DFT results

| Crystal | Space group | System | Functional | Result |
|---|---|---|---|---|
| SrLuCuS₃ | Cmcm, orthorhombic | valence-band holes | HSE06+SOC | max. power factor/τ (T = 300 K) 8.3 ×10¹⁰ W/(m K² s); max. power factor/τ (T = 600 K) 25 ×10¹⁰ W/(m K² s); max. power factor/τ (T = 900 K) 41 ×10¹⁰ W/(m K² s) |
| RbNaIrCl₆ | P312, trigonal | - | r²SCAN+rVV10 | unsigned on-site spin magnetic moment (Ir, w/ SOC) 0.09 Bohr magnetons |
| GaPO₄ (gallium phosphate) | C222₁, orthorhombic | at 300 kelvin | r2SCAN | a-axis κph within one 100 nm crystallite 3.7 W m⁻¹ K⁻¹; phonon thermal conductivity in the b direction inside one 100 nm grain 3.3 W m⁻¹ K⁻¹; lattice thermal conductivity κL of an individual 100 nm crystallite along the c axis 5.7 W m⁻¹ K⁻¹ |
| Sc₃NiIr₂Al₃ | P6̄2m, hexagonal | - | r2SCAN | magnitude of the Ir quadrupole coupling constant 511 MHz; highest nuclear quadrupole resonance frequency of iridium 256 MHz |
| Sr2Pt3Si5 | Ibam | - | r2SCAN | elastic anisotropy index Aᵁ 0.43 |
| Ba₂SrSeO₆ | Fm3̄m, cubic | N replacing O, at the allowed chemical potentials that minimize its formation energy | r²SCAN with HSE06 band edges | formation energy at the VBM for charge state +2 1.41 eV |
| Sr₃Te₂S | P3̄m1, trigonal | - | HSE06+SOC | intrinsic thermopower at 900 K with a scattering rate proportional to the density of states -48 uV/K |
| La₃MnAl₃Si₂ | P6̄2m, hexagonal | - | r²SCAN+SOC | magnetic anisotropy constant K -0.052 MJ/m³; anisotropy energy E_ani -0.065 meV per magnetic atom |